First-principles data

With DFT (r2SCAN), we obtain for TiV2Mn3 (P4/mmm, #123) (keeping the TiNb2Mn3 lattice) (remark: doubtful) a mean NN distance of 2.592 Å and a mean distance between the vanadium site and the 8 closest atoms of 2.589 Å.
Calculations on LaAuCdSb2 (P3m1, #156) with vdW-DF3-opt2 yield a K_0 of 53 GPa.